Calculated properties

SevenNet-0+D3(BJ) (machine-learned potential) predicts that ZrRuN2 in R-3m, rhombohedral (+3% [11-20] uniaxial strain) has a strain energy per atom of 1.562 meV atom⁻¹ and a σ (uniaxial, tension positive) of 1.944 GPa.